## RbYSe2 in P63/mmc
DFT-r2SCAN results
volume: 31 Å³ per atom

## MgMnO3 in R-3
r2SCAN+U results
calculated band gap: 2.6 eV

## La4BiO4I in Cmmm, orthorhombic
r2SCAN+rVV10 results
density: 6.98 g/cm³
cohesive energy: 6.37 eV/atom

## LiAl2SbN4 in Pc
r2SCAN+rVV10 results
volume: 11 Å³ per atom